Computed values

non-crystalline In-Ga oxide of metal composition In:Ga = 1:2, O atom (bonded to 2 In and 1 Ga; 2.73 Å from the defect) at interstitial H (charge -1; as H on metal; nearest metals Ga at 1.5 Å, Ga at 2.1 Å, In at 2.8 Å, Ga at 2.8 Å and In at 2.9 Å) / HSE06 on r2SCAN geometries (remark: such values missed their lab check; a learned potential made the glass; usually not the lowest form at this charge) / ¹⁷O quadrupolar coupling constant C_Q: 4.61 MHz
gaseous WOI2⁻, doublet, anion of: diiodooxotungsten / ωB97X-D3(BJ) / Hirshfeld atomic charge of W: 0.02 e / Hirshfeld atomic charge of O: -0.38 e / Hirshfeld (stockholder) charge of each I atom: -0.32 e / integrated spin density on the W atom (Hirshfeld partitioning): 0.89 / integrated spin density on the O atom (Hirshfeld partitioning): -0.03 / Hirshfeld spin on each I: 0.07
PtAg3 [Pm-3m], (001) top surface, current along [100], single crystal with fully diffuse surfaces / r2SCAN + a Boltzmann size-effect model (remark: not checked against measurements; its bulk resistivity comes from a calculation that missed its lab check) / film resistivity ρ at t = 5 nm, T = 295 K: 11.0 uOhm cm / film resistivity ρ at t = 10 nm, T = 295 K: 7.11 uOhm cm / film resistivity ρ at t = 20 nm, T = 295 K: 4.96 uOhm cm
β-phase Si<sub>3</sub>N<sub>4</sub> (0001) surface functionalized with NH<sub>2</sub> at 6.0 groups/nm² and NH at 6.0 groups/nm², etch step (*N)2(*NH)Si(CH3) + HF(g) + H2O(g) → (*N)2(*NH)SiF + CH4(g) + H2O(g) (HF replacing CH3, with H2O as the proton's relay), 1.50 nm² slab model / rev-vdW-DF2//r2SCAN+rVV10 (remark: not checked against measurements) / E<sub>coads</sub> (both molecules before reaction, negative when bound): -1.23 eV / relative energy of the separated products (separated reactants = 0): -1.70 eV / reaction energy from separated reactants to adsorbed products: -2.09 eV / energy change on desorption of both gaseous product molecules: 0.39 eV
bare (110) face of molybdenum, MoO2Cl2 adsorbed on a full inhibitor layer of butanoic acid (bound by nPrCOOH → C4H7O* + O* + ½ H2; 3.9 per nm²), less one molecule per cell,, slab cell with a surface area of 1.54 nm² / transition-state theory on rev-vdW-DF2//r2SCAN+rVV10 (remark: not checked against measurements; with estimated vibrations) / Arrhenius desorption activation energy of the intact molecule at 400 °C: 2.23 eV / decadic logarithm of the molecular desorption rate constant in s⁻¹ at 250 °C: -3.4 / decadic logarithm of the molecular desorption rate constant in s⁻¹ at 400 °C: 1.5 / decadic logarithm of the molecular desorption rate constant in s⁻¹ at 550 °C: 4.5
free-standing (110)-cut membrane of rutile-structured SnO<sub>2</sub> (P42/mnm) comprising 4 cationic layers, adsorbate-free / r2SCAN+rVV10 (remark: not checked against measurements) / ⟨d<sub>bond</sub>⟩ in cation layer 1 from the surface (both faces averaged): 2.052 Å / ⟨d<sub>bond</sub>⟩ in cation layer 2 from the surface (both faces averaged): 2.062 Å
non-crystalline InGaZnO<sub>4</sub> formed by cooling at 270 kelvin per picosecond, O atom (bonded to 3 In and 1 Zn; 3.87 Å from the defect) at interstitial H (charge -1; as a hydroxyl; nearest metals Ga at 2.4 Å, In at 2.5 Å, Zn at 2.6 Å, In at 2.7 Å and Zn at 2.7 Å) / DFT (r2SCAN) (remark: not checked against measurements; a learned potential made the glass; it may ionize in a larger cell; metals trap two of the electrons, and in HSE06 such forms are almost never as stable as charge +1; includes a lasting rearrangement of the glass; without the cell's charged background, about 0.2 eV higher per unit of positive charge; with the core hole its sign may differ) / initial-state chemical shift of the O 1s binding energy from its mean in the defect-free film: -0.29 eV / initial-state ΔBE(O 1s) vs. the same atom without the defect: 0.02 eV
reaction Ru(CH3NC(CH2)NCH3)(Me-amd)(CO)2* → Ru(Me-amd)(CO)2* + CH3NC(CH2)NCH3* on Ru(10-11), Me-amd: N,N'-dimethylacetamidinate / harmonic transition-state theory on rev-vdW-DF2 (remark: this method missed its lab check on barriers) / log₁₀ of the forward rate constant k<sub>f</sub> (s⁻¹) at 200 °C: 6.8 / log₁₀ of the forward rate constant k<sub>f</sub> (s⁻¹) at 300 °C: 8.0 / log₁₀ of the forward rate constant k<sub>f</sub> (s⁻¹) at 400 °C: 8.8 / lg(k<sub>rev</sub>/s⁻¹) at 300 °C, site-normalised, unit coverages: -1.2
monoclinic HfO2 [P21/c], Co on Hf's site, net spin 3 μB at charge +2 and 2 μB at charge +1, in a metastable form at charge +1 / HISS (remark: the same atoms are lower as another defect; the spin is unsure; a lower electronic state was found; the host also self-traps holes; such values missed their lab check) / Franck-Condon photoionization energy for hole release from charge +2: 2.11 eV
gaseous FeCpCl, name: chloro(cyclopentadienyl)iron / ωB97M-V without VV10//ωB97X-D3(BJ) / molecular dipole moment: 3.28 D
ScCl adsorbed on the Al/Sc termination of Al<sub>3</sub>Sc(111) / rev-vdW-DF2 / nearest-neighbour Sc_ads–Al_surf distance: 2.72 Å / d<sub>min</sub>(Sc_ads-Sc_surf): 3.43 Å / nearest-neighbour Cl_ads–Sc_surf distance: 2.67 Å / intra-adsorbate Sc–Cl bond length: 2.40 Å
hydrogenated amorphous carbon with 36 atomic percent hydrogen (simulated as C<sub>96</sub>H<sub>54</sub>), one H2O molecule, at one cell's bottleneck, in a ring of 26 C atoms, centred 1.39 Å from the nearest atom of the undisturbed glass, closest contact H to H 1.83 Å, at the transition state / r2SCAN+rVV10 (remark: the glass is a bond-switching model; for the intact gas, which may also react with the glass) / ω<sub>harm</sub> of the guest (highest mode, fixed host): 3780 cm⁻¹ / 2nd highest guest harmonic frequency in the frozen-host approximation: 3600 cm⁻¹ / 3rd largest harmonic wavenumber of the guest species with the host immobilized: 1650 cm⁻¹ / 4th highest guest harmonic frequency in the frozen-host approximation: 600 cm⁻¹ / 5th highest guest harmonic frequency in the frozen-host approximation: 500 cm⁻¹ / 6th highest guest harmonic frequency in the frozen-host approximation: 420 cm⁻¹
bond scission in Ta(HI)NI* to give TaNI* and HI* on the N-terminated ε-TaN(10-11) slab / harmonic transition-state theory on RPBE//rev-vdW-DF2 / log₁₀ of the forward rate constant k<sub>f</sub> (s⁻¹) at 200 °C: 5.1 / log₁₀ of the forward rate constant k<sub>f</sub> (s⁻¹) at 300 °C: 6.3 / log₁₀ of the forward rate constant k<sub>f</sub> (s⁻¹) at 400 °C: 7.1 / lg(k<sub>rev</sub>/s⁻¹) at 300 °C, site-normalised, unit coverages: 4.5
isolated In⁰–Xe⁰ atom pair, lowest-lying state found, central collision (b = 0), energy in the centre-of-mass frame / scalar-relativistic CCSD(T) (remark: not checked against measurements) / distance of closest approach r<sub>0</sub> at E = 1 eV: 2.674 Å / distance of closest approach r<sub>0</sub> at E = 3 eV: 2.334 Å / distance of closest approach r<sub>0</sub> at E = 10 eV: 1.955 Å / distance of closest approach r<sub>0</sub> at E = 30 eV: 1.618 Å / distance of closest approach r<sub>0</sub> at E = 100 eV: 1.277 Å / distance of closest approach r<sub>0</sub> at E = 300 eV: 1.010 Å
gaseous CoOF, name: fluorooxocobalt / PBE0-D3(BJ)//ωB97X-D3(BJ) (remark: the triplet is spin-contaminated, so the true gap may differ much) / triplet energy relative to the quintet (without ZPE): 0.59 eV
2×1-reconstructed silicon (001) surface passivated with hydrogen, reaction SiH3CH3(g) + H* → SiH2CH3* + H2(g) (exchange with a surface group; the two bonds swap partners) at a surface Ge atom next to Si, lateral cell size 2.36 nm² / HSE06-D3(BJ)//r2SCAN+rVV10 with a ωB97M-V cluster correction (remark: not checked against measurements) / activation energy E<sub>a</sub> measured from the adsorbed state: 2.30 eV / TS energy relative to isolated reactants: 1.98 eV / overall energy barrier including desorption (largest rise from any state to a subsequent one): 2.30 eV
Zn(C<sub>2</sub>H<sub>5</sub>)* → Zn* + C<sub>2</sub>H<sub>5</sub>* on Cu(111) / RPBE//rev-vdW-DF2 (remark: this method puts whole depositions too far uphill) / reaction energy at infinite separation of the adsorbed species: 1.05 eV
wurtzite GaN co-doped with Zn (25% of cation sites) and Nb (12.5% of cation sites), zero external stress, random alloy modelled by one Ga<sub>30</sub>Zn<sub>12</sub>Nb<sub>6</sub>N<sub>48</sub> SQS / hybrid DFT (HSE06) (remark: not checked against measurements) / cell parameter a: 3.244 Å / lattice constant c: 5.226 Å
clean CoSi<sub>2</sub>(111) surface with Si–Co–Si trilayer termination, surface Si atom (bonded to 2 Co and 2 Si, and to F of the adsorbate; level with the adsorbate-free surface's top heavy atom) beside reacted F2 (split into 2 × F (on Si)), surface concentration Γ = 0.91 nm⁻² / RPBE ΔSCF on r2SCAN+rVV10 geometries (remark: its lab check passed, but had no case like this; other products may be lower) / Si 2p3/2 BE (vs. E<sub>F</sub>, one-point calibration to experiment): 99.86 eV / XPS chemical shift of Si 2p3/2 from the substrate component: 0.36 eV
atomic H adsorbed on Si(111), with one OH on each top Si atom, at an adsorbate coverage of 0.87 per square nanometre / rev-vdW-DF2//r2SCAN+rVV10 (remark: not checked against measurements; an idealized termination; a bond of the surface opens) / E<sub>ad</sub> (negative values indicate attraction to the surface): -1.24 eV / adsorption energy relative to ½ H<sub>2</sub>: 1.19 eV
atomic H adsorbed on Al/Ni-terminated NiAl(110) precovered with 5.3 CH3 per nm², 0.94 nm² cell / rev-vdW-DF2 (remark: this method missed its lab check on clean surfaces) / formation energy relative to H<sub>2</sub>(g): -0.32 eV / ΔΔE_ads vs. clean surface (positive = weaker binding): -0.02 eV
Be<sub>2</sub>Zr [P6/mmm], geometry optimized at the r²SCAN level / r2SCAN + Boltzmann transport with a constant relaxation time (remark: this method missed its lab check on Hall coefficients for a constant mean free path; the lattice has imaginary phonons at 295 K in one or more functionals) / weak-field ordinary Hall coefficient at 295 K with the magnetic field along the a axis: 0.602 ×10⁻¹⁰ m³/C / normal Hall coefficient at 295 K in a weak magnetic field parallel to c (negative for n-type conduction): 4.05 ×10⁻¹⁰ m³/C / ordinary ⟨R<sub>H</sub>⟩ (295 K, B → 0, orientation average): 1.75 ×10⁻¹⁰ m³/C
non-crystalline In-Zn oxide of metal composition In:Zn = 1:5, In atom (bonded to 5 O; 3.43 Å from the defect) at an O vacancy (charge +2; the missing O was bonded to 4 Zn; nearest metals Zn at 1.9 Å, Zn at 2.0 Å, Zn at 2.1 Å, Zn at 2.5 Å and Zn at 2.9 Å) / DFT (r2SCAN) (remark: not checked against measurements; a learned potential made the glass; without the cell's charged background, about 0.2 eV higher per unit of positive charge; with the core hole its sign may differ) / initial-state chemical shift of the In 1s binding energy from its mean in the defect-free film: 0.03 eV / initial-state ΔBE(In 1s) vs. the same atom without the defect: -0.34 eV
Al3Li [Pm-3m], randomly placed Al atoms on Li sites, 5.8 per 100 lattice sites, or 23% of the Li sites, atoms at rest, averaged over directions / PBEsol + Kubo-Greenwood (remark: not checked against measurements) / ρ<sub>res</sub>: 8.2 uOhm cm / concentration-normalised residual resistivity of the defects: 1.4 μΩ cm per % of sites